DFT results

| Compound | Space group | Theory | Result |
|---|---|---|---|
| orthorhombic Zn2Cd2S2SeTe | Aem2 | LAK | calculated VBM–CBM gap 1.48 eV |
| orthorhombic TiHf5NiPt | Pmm2 | SevenNet-0 (machine-learned potential) | E_f -0.31 eV per atom |